Relaxed structures from a DFT study of Ni on Al's site in GaAl3P4 (P-43m)

They can include metastable forms and reference structures, such as a clean host or a free molecule. Learned potentials proposed many of the starting structures, and made any amorphous part.

A periodic cell (Al17Ga6NiP24, charge -1, atomic moments summing to 1.5 μB), relaxed in r2SCAN with forces of up to 0.22 eV/Å left:
48
Lattice="-5.4726 -5.4726 5.4726 -5.4726 5.4726 5.4726 -5.4726 0 -10.9453" pbc="T T T"
P -6.848 -1.346 -9.562
Al -8.199 0.041 -8.175
P -6.848 1.456 -6.851
P -9.574 -1.362 -6.839
P -9.583 4.113 -6.828
Al -8.192 -2.746 -5.487
Ga -5.496 0.045 -5.508
Al -8.225 2.727 -5.459
Ga -10.926 -5.434 -5.446
Ga -10.97 -0.051 -5.421
P -9.561 -4.038 -4.107
P -6.838 -1.355 -4.119
P -9.591 1.364 -4.093
P -12.241 -1.455 -3.999
Ni -10.937 -2.861 -2.748
Al -13.65 -0.037 -2.742
Al -8.249 -0.04 -2.731
Al -2.738 0.014 -2.735
Al -10.947 2.741 -2.736
Al -5.48 2.736 -2.736
P -9.661 -1.454 -1.464
P -6.838 -4.097 -1.371
P -4.103 -1.37 -1.374
P -12.303 1.363 -1.38
P -6.86 1.355 -1.378
P -9.574 4.126 -1.382
Al -8.247 -2.716 -0.045
Ga -10.924 -0.047 -0.048
Ga -5.479 0.002 0.002
Al -8.215 2.746 -0.011
P -9.575 -4.092 1.364
P -12.316 -1.364 1.369
P -6.857 -1.376 1.357
P -9.573 1.36 1.353
P -4.112 1.374 1.372
P -6.844 4.104 1.376
Al -5.47 -2.732 2.738
Al -13.689 0.035 2.705
Al -8.211 0.002 2.737
Al -10.947 2.738 2.716
Al -5.475 2.735 2.757
P -6.847 -4.089 4.11
P -9.565 -1.378 4.115
P -6.848 1.358 4.124
Al -8.177 -2.715 5.521
Ga -10.942 0.003 5.469
Al -8.207 2.745 5.486
P -9.566 1.358 6.853

A periodic cell (Al17Ga6NiP24, charge +1), relaxed in r2SCAN with forces of up to 0.11 eV/Å left:
48
Lattice="-5.4726 -5.4726 5.4726 -5.4726 5.4726 5.4726 -5.4726 0 -10.9453" pbc="T T T"
P -6.86 -1.318 -9.549
P -6.903 1.549 -6.873
P -9.629 4.141 -6.785
Al -8.15 -2.706 -5.523
Ga -5.448 0.088 -5.533
Ga -10.987 -5.387 -5.423
Ga -10.941 -0.076 -5.399
Al -8.286 2.773 -5.419
P -6.81 -1.329 -4.163
P -9.529 -3.937 -4.068
P -9.61 1.363 -4.081
P -12.258 -1.505 -3.932
Al -8.222 -0.034 -2.787
Ni -10.954 -2.909 -2.743
Al -13.692 -0.028 -2.684
Al -2.747 0.005 -2.735
Al -5.489 2.733 -2.718
Al -10.96 2.76 -2.736
P -9.668 -1.513 -1.535
P -4.103 -1.375 -1.374
P -6.885 1.344 -1.387
P -12.299 1.361 -1.384
P -9.578 4.145 -1.398
Ga -10.971 -0.079 -0.066
Al -8.217 -2.772 -0.042
Ga -5.497 -0.008 -0.015
Al -8.223 2.745 -0.016
P -6.874 -1.375 1.34
P -9.577 1.322 1.315
P -9.581 -4.076 1.369
P -12.333 -1.36 1.378
P -4.165 1.377 1.38
P -6.859 4.099 1.381
Al -5.479 -2.735 2.722
Al -8.22 -0.011 2.738
Al -13.662 0.051 2.744
Al -2.773 0.055 2.735
Al -10.923 2.74 2.687
Al -5.516 2.734 2.788
P -6.861 -4.072 4.11
P -9.569 -1.376 4.132
P -4.106 -1.359 4.107
P -12.275 1.383 4.094
P -6.862 1.321 4.166
Al -8.228 -2.769 5.518
Ga -10.943 -0.006 5.487
Al -8.216 2.744 5.498
P -9.561 1.347 6.864

A periodic cell (Al17Ga6NiP24, charge +1, atomic moments summing to 1.4 μB), relaxed in r2SCAN with forces of up to 0.13 eV/Å left:
48
Lattice="-5.4726 -5.4726 5.4726 -5.4726 5.4726 5.4726 -5.4726 0 -10.9453" pbc="T T T"
P -6.84 -1.35 -9.57
P -9.54 -1.35 -6.862
P -6.802 1.503 -6.88
P -9.603 4.118 -6.813
Al -8.182 -2.716 -5.497
Ga -10.924 -0.048 -5.466
Ga -5.437 0.051 -5.494
Al -8.238 2.765 -5.448
P -9.624 -3.974 -4.058
P -12.269 -1.489 -4.054
P -6.823 -1.352 -4.135
P -9.59 1.348 -4.1
Al -8.228 -0.044 -2.765
Ni -10.947 -2.734 -2.736
Al -13.669 -0.043 -2.709
Al -2.737 -0.007 -2.736
Al -10.947 2.745 -2.735
Al -5.502 2.731 -2.721
P -6.821 -4.089 -1.362
P -9.635 -1.491 -1.409
P -4.099 -1.377 -1.371
P -12.306 1.349 -1.374
P -6.877 1.332 -1.376
P -9.576 4.123 -1.378
Al -8.193 -2.762 0.017
Ga -10.968 -0.044 -0.008
Ga -5.479 -0.012 -0.006
Al -8.21 2.734 -0.01
P -9.567 1.339 1.343
P -9.581 -4.088 1.388
P -6.84 -1.375 1.366
P -12.35 -1.35 1.393
P -4.127 1.381 1.363
P -6.848 4.096 1.371
Al -5.446 -2.738 2.72
Al -8.21 -0.017 2.736
Al -2.714 0.061 2.705
Al -10.928 2.731 2.714
Al -13.699 0.06 2.763
Al -5.495 2.729 2.758
P -6.84 -4.085 4.086
P -9.58 -1.378 4.105
P -6.853 1.336 4.133
Ga -5.505 -5.422 5.487
Al -8.227 -2.762 5.457
Ga -10.94 -0.012 5.475
Al -8.211 2.734 5.483
P -9.547 1.335 6.849

A periodic cell (Al17Ga6NiP24, charge +1, atomic moments summing to 2.6 μB), relaxed in r2SCAN with forces of up to 0.11 eV/Å left:
48
Lattice="-5.4726 -5.4726 5.4726 -5.4726 5.4726 5.4726 -5.4726 0 -10.9453" pbc="T T T"
Ga -5.482 0.006 -10.928
Al -8.185 0.011 -8.218
P -6.78 1.44 -6.893
P -9.565 -1.35 -6.849
Al -8.226 -2.734 -5.455
Ga -10.934 -0.023 -5.453
Ga -5.464 0 -5.491
Al -8.195 2.74 -5.487
P -6.843 -1.352 -4.111
P -9.566 1.379 -4.113
P -12.313 4.099 -4.102
P -9.645 -4.029 -4.048
P -12.253 -1.418 -4.05
Ni -10.95 -2.738 -2.734
Al -13.658 -0.019 -2.731
Al -8.235 -0.018 -2.742
Al -2.738 -0.001 -2.736
Al -10.947 2.727 -2.736
Al -5.486 2.731 -2.725
P -6.843 -4.097 -1.369
P -15.052 -1.352 -1.362
P -9.64 -1.419 -1.424
P -4.098 -1.373 -1.371
P -12.329 1.379 -1.358
P -6.855 1.355 -1.365
P -9.578 4.098 -1.372
Al -8.231 -2.731 -0.022
Ga -10.957 -0.022 -0.021
Ga -5.476 -0.014 0
Al -8.215 2.727 -0.001
P -9.585 -4.087 1.366
P -6.85 -1.376 1.359
P -12.328 -1.347 1.378
P -9.579 1.352 1.358
P -4.102 1.375 1.372
P -6.848 4.102 1.371
Al -5.462 -2.741 2.725
Al -13.709 0.016 2.744
Al -8.21 -0.012 2.736
Al -10.944 2.728 2.728
Al -5.479 2.729 2.746
P -6.839 -4.087 4.103
P -9.569 -1.376 4.112
P -6.843 1.352 4.113
Al -8.189 -2.732 5.494
Ga -10.944 -0.013 5.47
Al -8.206 2.726 5.475
P -9.564 1.354 6.84

A periodic cell (Al17Ga6NiP24, charge +3), relaxed in r2SCAN:
48
Lattice="-5.4726 -5.4726 5.4726 -5.4726 5.4726 5.4726 -5.4726 0 -10.9453" pbc="T T T"
P -6.77 1.472 -6.926
P -9.596 4.123 -6.81
Al -8.207 -2.679 -5.482
Ga -10.897 -0.001 -5.486
Ga -5.4 0.016 -5.486
Al -8.211 2.792 -5.462
P -6.827 -1.351 -4.13
P -9.571 1.367 -4.118
P -9.671 -3.986 -4.002
P -12.229 -1.469 -4.012
Al -8.196 0.002 -2.792
Ni -10.955 -2.722 -2.727
Al -13.692 -0.001 -2.679
Al -2.738 -0.01 -2.74
Al -10.946 2.741 -2.737
Al -5.484 2.729 -2.71
P -9.662 -1.471 -1.461
P -4.097 -1.371 -1.374
P -6.865 1.341 -1.37
P -12.324 1.374 -1.353
P -9.571 4.098 -1.373
Al -8.191 -2.792 0
Ga -10.996 -0.001 0.007
Ga -5.479 -0.022 -0.012
Ga -0.079 0.018 0.008
Al -8.195 2.724 0.007
P -6.854 -1.376 1.345
P -9.557 1.334 1.347
P -9.584 -4.086 1.378
P -1.378 -1.374 1.373
P -12.328 -1.349 1.391
P -4.137 1.378 1.375
P -6.844 4.103 1.373
Al -5.462 -2.746 2.705
Al -8.208 -0.031 2.736
Al -2.731 0.025 2.679
Al -10.923 2.731 2.708
Al -13.689 0.025 2.794
Al -5.499 2.734 2.763
P -6.839 -4.083 4.094
P -9.566 -1.376 4.122
P -4.096 -1.355 4.085
P -6.857 1.334 4.125
P -12.283 1.378 4.097
Al -8.229 -2.787 5.473
Ga -10.938 -0.02 5.481
Al -8.223 2.72 5.465
P -9.553 1.338 6.841

A periodic cell (Al17Ga6NiP24, charge -3), relaxed in r2SCAN:
48
Lattice="-5.4726 -5.4726 5.4726 -5.4726 5.4726 5.4726 -5.4726 0 -10.9453" pbc="T T T"
P -6.825 -1.348 -9.582
Al -8.144 0.049 -8.15
P -6.736 1.472 -6.947
P -9.556 -1.364 -6.847
Ga -5.556 0.042 -5.533
Al -8.145 2.677 -5.535
Al -8.256 -2.795 -5.43
Ga -10.98 -0.054 -5.423
P -6.861 -1.371 -4.103
P -9.562 1.373 -4.117
P -9.662 -4 -4.018
P -12.206 -1.459 -4.023
Al -13.601 -0.049 -2.795
Ni -10.933 -2.732 -2.746
Al -5.488 -2.72 -2.75
Al -8.272 -0.048 -2.698
Al -2.732 0.038 -2.744
Al -10.938 2.725 -2.746
P -9.664 -1.458 -1.47
P -6.854 -4.09 -1.383
P -15.013 -1.37 -1.389
P -4.102 -1.351 -1.377
P -12.312 1.37 -1.375
P -6.847 1.384 -1.383
P -9.574 4.122 -1.385
Al -8.267 -2.674 -0.064
Ga -10.889 -0.052 -0.072
Ga -16.316 0.047 0.037
Ga -5.467 0.035 0.004
Al -8.215 2.762 -0.015
P -9.58 -4.094 1.348
P -12.316 -1.362 1.351
P -6.844 -1.359 1.361
P -9.577 1.39 1.364
P -4.074 1.384 1.367
P -6.832 4.124 1.363
Al -10.946 -2.717 2.712
Al -5.459 -2.716 2.741
Al -13.729 0.05 2.657
Al -8.2 0.035 2.73
Al -5.443 2.753 2.733
P -6.826 -4.093 4.105
P -9.56 -1.361 4.094
P -6.824 1.392 4.094
Al -8.134 -2.673 5.517
Ga -10.937 0.031 5.451
Al -8.188 2.761 5.472
P -9.558 1.382 6.838

A periodic cell (Al17Ga6NiP24, charge -2, atomic moments summing to 0.8 μB), relaxed in r2SCAN with forces of up to 0.17 eV/Å left:
48
Lattice="-5.4726 -5.4726 5.4726 -5.4726 5.4726 5.4726 -5.4726 0 -10.9453" pbc="T T T"
P -6.829 -1.341 -9.565
Al -8.165 0.061 -8.163
P -6.791 1.485 -6.896
P -9.543 -1.364 -6.84
P -9.575 4.1 -6.832
Al -8.214 -2.785 -5.455
Ga -5.529 0.065 -5.51
Al -8.2 2.69 -5.483
Ga -10.883 -5.413 -5.435
Ga -10.974 -0.074 -5.423
P -6.841 -1.366 -4.11
P -9.585 1.346 -4.089
P -9.625 -3.995 -4.048
P -12.261 -1.478 -4.046
Al -13.63 -0.066 -2.762
Ni -10.936 -2.737 -2.733
Al -5.48 -2.729 -2.741
Al -8.26 -0.068 -2.7
Al -2.736 0.017 -2.732
Al -10.943 2.73 -2.732
Al -5.495 2.745 -2.745
P -6.848 -4.089 -1.36
P -9.631 -1.475 -1.411
P -4.101 -1.364 -1.361
P -12.301 1.347 -1.376
P -6.861 1.362 -1.374
P -9.583 4.131 -1.372
Al -8.235 -2.696 -0.01
Ga -10.91 -0.067 -0.039
Ga -5.48 0.013 0.014
Al -8.223 2.751 -0.009
P -9.578 -4.095 1.376
P -12.342 -1.362 1.375
P -6.835 -1.37 1.388
P -9.579 1.372 1.366
P -4.096 1.38 1.365
P -6.842 4.108 1.372
Al -8.207 0.018 2.742
Al -13.722 0.061 2.696
Al -5.465 2.737 2.749
Al -5.449 -2.729 2.755
P -6.838 -4.097 4.106
P -9.581 -1.369 4.095
P -6.836 1.368 4.123
Al -8.18 -2.696 5.491
Ga -10.94 0.014 5.466
Al -8.194 2.751 5.494
P -9.557 1.362 6.855

A periodic cell (Al17Ga6NiP24, atomic moments summing to 2.1 μB), relaxed in r2SCAN:
48
Lattice="-5.4726 -5.4726 5.4726 -5.4726 5.4726 5.4726 -5.4726 0 -10.9453" pbc="T T T"
Al -8.189 0.022 -8.215
P -6.792 1.424 -6.891
Ga -10.952 -5.452 -5.455
Al -8.23 -2.729 -5.46
Ga -10.937 -0.016 -5.459
Ga -5.468 0.018 -5.493
Al -8.191 2.744 -5.484
P -12.256 -1.421 -4.051
P -6.846 -1.358 -4.115
P -9.568 1.372 -4.111
P -9.634 -4.045 -4.049
Ni -10.95 -2.736 -2.733
Al -13.663 -0.016 -2.73
Al -8.229 -0.016 -2.743
Al -2.738 0.003 -2.737
Al -10.947 2.734 -2.736
Al -5.482 2.735 -2.729
P -15.048 -1.358 -1.356
P -9.637 -1.422 -1.422
P -4.102 -1.376 -1.377
P -12.326 1.373 -1.36
P -6.855 1.355 -1.369
P -9.575 4.1 -1.37
Al -8.228 -2.742 -0.021
Ga -10.955 -0.017 -0.017
Ga -5.474 -0.009 -0.004
Al -8.21 2.732 0.001
P -9.581 -4.098 1.37
P -12.325 -1.356 1.379
P -6.852 -1.377 1.358
P -1.372 -1.371 1.369
P -9.576 1.355 1.362
P -4.111 1.369 1.371
P -6.844 4.098 1.376
Al -5.466 -2.738 2.728
Al -13.705 0.023 2.743
Al -8.21 -0.009 2.736
Al -10.95 2.735 2.722
Al -5.472 2.736 2.751
P -6.841 -4.097 4.101
P -9.568 -1.378 4.113
P -4.096 -1.358 4.095
P -12.309 1.369 4.103
P -6.845 1.355 4.111
Al -8.192 -2.742 5.494
Ga -10.944 -0.009 5.474
Al -8.21 2.732 5.472
P -9.565 1.355 6.842

A periodic cell (Al17Ga6NiP24, charge +2, atomic moments summing to 0.7 μB), relaxed in r2SCAN with forces of up to 0.10 eV/Å left:
48
Lattice="-5.4726 -5.4726 5.4726 -5.4726 5.4726 5.4726 -5.4726 0 -10.9453" pbc="T T T"
P -6.852 -1.354 -9.556
P -6.826 1.499 -6.91
P -9.569 -1.358 -6.846
P -9.61 4.132 -6.795
Al -8.181 -2.699 -5.493
Ga -5.408 0.047 -5.513
Al -8.236 2.779 -5.452
Ga -10.913 -0.035 -5.446
P -6.813 -1.34 -4.153
P -9.581 1.363 -4.104
P -9.599 -3.976 -4.023
P -12.261 -1.471 -3.975
Al -8.195 -0.013 -2.793
Ni -10.949 -2.774 -2.74
Al -13.701 -0.008 -2.681
Al -2.735 -0.004 -2.737
Al -10.946 2.744 -2.736
Al -5.48 2.728 -2.717
P -9.645 -1.479 -1.488
P -4.096 -1.376 -1.377
P -6.866 1.341 -1.379
P -12.313 1.367 -1.367
P -9.566 4.117 -1.39
Al -8.191 -2.785 -0.023
Ga -10.981 -0.038 -0.031
Ga -5.481 -0.018 -0.014
Ga -0.064 0.044 0.034
Al -8.204 2.731 -0.007
P -6.86 -1.378 1.343
P -9.563 1.328 1.331
P -9.573 -4.081 1.371
P -12.323 -1.359 1.38
P -4.15 1.373 1.379
P -6.848 4.097 1.376
Al -5.467 -2.74 2.715
Al -8.212 -0.025 2.736
Al -2.75 0.034 2.703
Al -10.919 2.736 2.695
Al -13.664 0.03 2.767
Al -5.503 2.735 2.776
P -6.845 -4.076 4.106
P -9.563 -1.38 4.127
P -6.858 1.327 4.143
P -12.272 1.376 4.092
Al -8.23 -2.782 5.496
Ga -10.938 -0.016 5.483
Al -8.217 2.731 5.481
P -9.558 1.345 6.851

A periodic cell (Al35Ga12NiP48, charge -1, atomic moments summing to 1.5 μB), relaxed in r2SCAN:
96
Lattice="5.4726 10.9453 5.4726 5.4726 5.4726 -10.9453 -5.4726 10.9453 -5.4726" pbc="T T T"
Al 2.737 10.945 -13.669
Al 0.001 13.695 -13.68
P 4.102 12.306 -12.297
P 1.364 15.067 -12.319
P 4.096 17.79 -12.32
P 4.083 23.248 -12.322
Al 2.726 13.685 -10.954
Ga -0.035 16.466 -10.984
Al 2.695 19.174 -10.986
Al 2.774 8.228 -10.902
Ga 5.445 10.897 -10.894
Ga 0.008 10.95 -10.948
Al -2.733 13.684 -10.942
Ga 5.467 16.424 -10.948
Ga 5.465 21.896 -10.942
P 1.383 12.31 -9.574
P 6.841 12.308 -9.572
P 4.102 15.048 -9.581
P -1.365 15.058 -9.584
P 1.366 17.791 -9.582
P 6.844 17.787 -9.571
P 4.093 20.515 -9.589
P 6.843 23.26 -9.569
P 4.162 9.506 -9.481
Al 2.763 5.507 -8.181
Ni 5.495 8.092 -8.24
Al 0.005 8.206 -8.208
Al 2.762 10.91 -8.221
Al 8.166 10.895 -8.193
Al 0.008 13.678 -8.227
Al 5.472 13.674 -8.209
Al 2.731 16.418 -8.22
Al 8.215 16.42 -8.198
Al 5.473 19.16 -8.209
Al 2.737 21.891 -8.219
P 4.101 6.932 -6.86
P 6.754 9.5 -6.917
P -1.356 12.313 -6.864
P 1.363 9.577 -6.839
P 4.1 12.313 -6.846
P 1.369 15.047 -6.848
P 6.842 15.048 -6.84
P 4.099 17.788 -6.85
P 9.578 17.79 -6.834
P 1.369 20.525 -6.844
P 6.852 20.514 -6.831
P 4.101 23.262 -6.847
Ga 0.002 5.471 -5.469
Al -2.735 8.208 -5.468
Al 2.726 8.199 -5.467
Ga -0.001 10.941 -5.476
Ga 5.493 10.905 -5.513
Al -2.723 13.661 -5.482
Al 2.738 13.675 -5.48
Al 8.219 13.688 -5.463
Ga -0.003 16.413 -5.474
Ga 5.476 16.424 -5.471
Al 2.737 19.154 -5.475
Ga -5.437 10.975 -5.449
P 1.364 6.834 -4.086
P -1.362 9.566 -4.1
P 4.1 9.579 -4.105
P -4.07 12.347 -4.11
P 1.37 12.317 -4.101
P 6.841 12.31 -4.115
P -1.368 15.048 -4.108
P 4.103 15.046 -4.107
P 9.582 15.067 -4.099
P 1.37 17.787 -4.106
P 6.847 17.787 -4.1
P 4.108 20.52 -4.11
Al -2.745 10.959 -2.764
Al 0.002 2.735 -2.726
Al 2.731 5.459 -2.729
Al -0.005 8.193 -2.725
Al 5.47 8.211 -2.745
Al 2.735 10.937 -2.739
Al -0.005 13.681 -2.737
Al 5.48 13.678 -2.741
Al 2.736 16.413 -2.738
Al -0.006 19.144 -2.731
Al 2.74 21.882 -2.738
P 1.368 4.099 -1.359
P 4.101 6.844 -1.374
P 1.365 9.574 -1.366
P 4.098 12.319 -1.374
P 1.367 15.052 -1.367
P 6.848 15.051 -1.372
P 4.099 17.785 -1.371
P 1.369 20.515 -1.371
Al 2.729 8.2 0.005
Ga 5.469 10.945 0
Al 2.735 13.683 0.004
P 4.102 9.572 1.371
P 6.843 12.314 1.37
P 4.102 15.049 1.373

A periodic cell (Al35Ga12NiP48, charge +1, atomic moments summing to 1.5 μB), relaxed in r2SCAN:
96
Lattice="5.4726 10.9453 5.4726 5.4726 5.4726 -10.9453 -5.4726 10.9453 -5.4726" pbc="T T T"
P 1.285 17.825 -14.989
Al -0.001 13.684 -13.685
Al 2.713 16.438 -13.672
P 1.373 15.037 -12.31
P 4.097 17.791 -12.317
P 4.081 23.246 -12.321
Ga 0.022 16.445 -10.967
Al 2.721 19.157 -10.957
Ga 5.458 5.488 -10.941
Al 2.758 8.221 -10.932
Ga 5.487 10.946 -10.929
Ga 0.003 10.952 -10.943
Al 2.746 13.685 -10.934
Ga 5.473 16.429 -10.941
Ga 5.465 21.893 -10.949
P 1.381 12.306 -9.565
P 6.839 12.325 -9.571
P -1.364 15.061 -9.589
P 4.107 15.059 -9.572
P 1.369 17.789 -9.569
P 4.098 20.524 -9.583
P 6.839 23.259 -9.576
P 4.174 9.511 -9.508
Al 2.763 5.501 -8.243
Al 0 8.221 -8.212
Ni 5.485 8.215 -8.21
Al 2.768 10.94 -8.202
Al 8.18 10.929 -8.218
Al -0.001 13.691 -8.203
Al 5.475 13.697 -8.203
Al 2.74 16.423 -8.199
Al 0.006 19.16 -8.204
Al 5.476 19.164 -8.205
Al 2.735 21.891 -8.213
P 4.18 6.898 -6.909
P 6.769 9.514 -6.887
P 1.368 9.593 -6.847
P -1.397 12.323 -6.826
P 4.107 12.33 -6.838
P 1.364 15.053 -6.837
P 6.844 15.063 -6.841
P 4.105 17.798 -6.841
P 1.368 20.527 -6.837
P 6.855 20.534 -6.835
P 4.105 23.26 -6.847
Al 2.743 2.748 -5.487
Ga 0.011 5.492 -5.488
Al -2.745 8.215 -5.469
Al 2.772 8.251 -5.503
Ga 5.471 10.945 -5.49
Ga -0.006 10.959 -5.465
Al 2.737 13.694 -5.465
Al 8.199 13.679 -5.485
Ga -0.006 16.426 -5.47
Ga 5.473 16.428 -5.473
Al 2.735 19.16 -5.468
Al -2.769 13.706 -5.448
P 1.392 6.86 -4.126
P -1.382 9.59 -4.102
P 4.114 9.587 -4.098
P 1.372 12.323 -4.102
P 6.842 12.311 -4.112
P -1.375 15.047 -4.095
P 9.573 15.041 -4.115
P 4.107 15.062 -4.101
P 1.364 17.793 -4.1
P 6.845 17.804 -4.107
P 4.099 20.535 -4.1
Al -0.003 2.748 -2.747
Al -2.73 5.481 -2.737
Al 2.747 5.49 -2.747
Al 0.011 8.23 -2.739
Al 2.745 10.964 -2.734
Al 0.001 13.684 -2.729
Al 5.485 13.697 -2.749
Al 2.735 16.427 -2.732
Al -0.014 19.153 -2.736
Al 2.722 21.898 -2.738
P 1.363 4.114 -1.374
P -1.357 6.838 -1.361
P 4.098 6.851 -1.365
P 1.373 9.59 -1.369
P 4.113 12.336 -1.37
P 1.37 15.055 -1.37
P 6.865 15.075 -1.382
P 4.102 17.804 -1.372
P 1.357 20.528 -1.363
Al 2.738 8.224 0
Ga 5.475 10.957 -0.003
Al 2.741 13.695 0.001
P 4.106 9.584 1.369
P 1.372 12.327 1.37
P 6.843 12.331 1.363
P 4.115 15.07 1.358
Al 2.736 10.954 2.732
P 4.104 12.327 4.098

A periodic cell (Al35Ga12NiP48, charge -2, atomic moments summing to 0.8 μB), relaxed in r2SCAN:
96
Lattice="5.4726 10.9453 5.4726 5.4726 5.4726 -10.9453 -5.4726 10.9453 -5.4726" pbc="T T T"
P 1.34 17.866 -14.999
Al 2.734 10.947 -13.675
Al 0.003 13.707 -13.681
Al 2.682 21.811 -13.643
P 4.099 12.312 -12.31
P 1.366 15.074 -12.317
P 4.093 17.783 -12.317
P 4.079 23.245 -12.325
Al 2.719 13.682 -10.963
Ga -0.051 16.473 -10.988
Al 2.707 19.182 -10.972
Al 2.765 8.246 -10.921
Ga 0.009 10.95 -10.948
Ga 5.417 10.872 -10.909
Al -2.731 13.685 -10.942
Ga 5.464 21.896 -10.944
P 1.383 12.308 -9.573
P 6.832 12.278 -9.573
P -1.367 15.049 -9.575
P 4.103 15.034 -9.581
P 1.373 17.782 -9.581
P 6.842 17.777 -9.57
P 4.107 20.516 -9.576
P 6.84 23.263 -9.573
P 4.146 9.482 -9.523
Al 2.774 10.878 -8.252
Al 2.79 5.53 -8.163
Al 0.016 8.199 -8.212
Ni 5.474 8.196 -8.229
Al 0.001 13.668 -8.225
Al 5.472 13.652 -8.21
Al 2.727 16.407 -8.222
Al 8.218 16.411 -8.196
Al 0.001 19.143 -8.22
Al 5.473 19.159 -8.21
Al 2.741 21.892 -8.217
P 4.158 6.943 -6.888
P 6.778 9.459 -6.894
P -1.359 12.309 -6.855
P 4.105 12.283 -6.851
P 4.102 17.776 -6.852
P 1.374 9.565 -6.842
P 1.372 15.032 -6.845
P 6.841 15.036 -6.841
P 9.571 17.784 -6.836
P 1.37 20.519 -6.844
P 6.836 20.518 -6.849
P 4.105 23.264 -6.849
Ga 0.008 5.471 -5.467
Al -2.734 8.211 -5.472
Al 2.757 8.164 -5.495
Ga 0.002 10.93 -5.483
Ga 5.521 10.874 -5.517
Al -2.758 13.631 -5.454
Al 2.746 13.651 -5.485
Al 8.227 13.689 -5.455
Ga -0.006 16.398 -5.469
Ga 5.484 16.419 -5.465
Al 2.742 19.146 -5.478
Ga -5.417 11.003 -5.432
P 1.369 6.836 -4.087
P -1.369 9.573 -4.102
P 4.103 9.563 -4.109
P 1.372 12.304 -4.099
P 6.845 12.31 -4.112
P -1.374 15.035 -4.106
P 4.104 15.035 -4.108
P 9.584 15.076 -4.101
P 1.368 17.784 -4.106
P 6.857 17.784 -4.104
P 4.108 20.514 -4.109
Al -2.774 10.986 -2.781
Al -0.002 2.727 -2.723
Al 2.724 5.447 -2.728
Al -0.013 8.194 -2.735
Al 2.742 10.92 -2.743
Al -0.011 13.669 -2.737
Al 5.492 13.678 -2.738
Al 2.737 16.407 -2.74
Al -0.004 19.142 -2.723
Al 2.743 21.88 -2.735
P 1.368 4.087 -1.361
P 4.102 6.833 -1.372
P 1.367 9.562 -1.366
P 4.098 12.316 -1.377
P 1.367 15.044 -1.37
P 6.853 15.056 -1.371
P 4.1 17.782 -1.375
P 1.369 20.517 -1.373
Al 2.721 8.177 0.01
Ga -0.009 10.943 -0.007
Ga 5.468 10.94 -0.001
Al 2.733 13.676 0.005
P 4.099 9.56 1.368
P 6.842 12.309 1.367
P 4.102 15.045 1.37

A periodic cell (Al35Ga12NiP48, atomic moments summing to 2.1 μB), relaxed in r2SCAN:
96
Lattice="5.4726 10.9453 5.4726 5.4726 5.4726 -10.9453 -5.4726 10.9453 -5.4726" pbc="T T T"
P 1.32 17.837 -15.007
Al 0.002 13.691 -13.681
Al 2.717 16.437 -13.685
P 4.104 12.311 -12.311
P 1.369 15.057 -12.311
P 4.09 17.795 -12.315
P 4.087 23.252 -12.314
Ga -0.004 16.438 -10.958
Al 2.713 19.168 -10.964
Ga 5.472 5.493 -10.932
Al 2.762 8.224 -10.921
Ga -0.001 10.947 -10.944
Ga 5.47 10.934 -10.926
Al -2.734 13.681 -10.948
Al 2.738 13.686 -10.943
Ga 5.468 16.426 -10.947
P 1.38 12.305 -9.571
P -1.372 15.055 -9.581
P 4.107 15.053 -9.575
P 1.372 17.793 -9.58
P 4.098 20.524 -9.585
P 6.839 23.261 -9.569
P 4.176 9.52 -9.511
Al 2.755 5.492 -8.208
Al 0.007 8.211 -8.21
Ni 5.479 8.19 -8.203
Al 2.762 10.925 -8.209
Al 8.187 10.925 -8.208
Al 0.003 13.685 -8.206
Al 5.474 13.681 -8.208
Al 2.737 16.421 -8.211
Al 8.21 16.423 -8.206
Al 5.474 19.161 -8.208
Al 2.736 21.883 -8.209
P 4.148 6.891 -6.886
P 6.778 9.528 -6.899
P 4.104 23.264 -6.851
P 1.371 9.581 -6.844
P -1.383 12.319 -6.837
P 4.104 12.316 -6.842
P 1.371 15.056 -6.838
P 6.839 15.055 -6.844
P 4.101 17.793 -6.844
P 9.572 17.796 -6.838
P 1.367 20.52 -6.84
P 6.85 20.524 -6.832
Al -2.739 8.209 -5.466
Al 2.752 8.216 -5.489
Ga 5.479 10.935 -5.489
Ga 0.005 10.954 -5.472
Al -2.752 13.689 -5.455
Al 2.738 13.683 -5.472
Al 8.207 13.688 -5.475
Ga -0.002 16.426 -5.47
Ga 5.476 16.427 -5.473
Al 2.737 19.157 -5.469
P 1.375 6.845 -4.114
P -1.374 9.589 -4.107
P 4.107 9.582 -4.11
P 1.373 12.322 -4.097
P 6.852 12.311 -4.109
P -1.37 15.054 -4.102
P 4.105 15.056 -4.106
P 9.576 15.056 -4.105
P 1.37 17.795 -4.095
P 6.853 17.794 -4.105
P 4.105 20.523 -4.099
Al 0.001 2.74 -2.73
Al -2.733 5.469 -2.736
Al 2.737 5.477 -2.735
Al 0.003 8.217 -2.736
Al 5.475 8.213 -2.742
Al 2.743 10.948 -2.737
Al -0.005 13.683 -2.734
Al 5.481 13.687 -2.745
Al 2.737 16.419 -2.733
Al -0.01 19.155 -2.73
Al 2.732 21.891 -2.736
P 1.368 4.109 -1.364
P 4.104 6.851 -1.373
P 1.372 9.585 -1.367
P 4.108 12.325 -1.373
P 1.369 15.048 -1.372
P 6.851 15.058 -1.371
P 4.101 17.798 -1.375
P 1.367 20.526 -1.36
Al 2.736 8.211 0.001
Ga 5.474 10.949 -0.002
Al 2.737 13.684 0
Ga 0.001 16.418 -0.002
Ga 5.468 16.422 -0.004
P 1.371 6.842 1.371
P 4.102 9.582 1.369
P 1.37 12.318 1.371
P 6.84 12.321 1.371
P 4.107 15.047 1.368
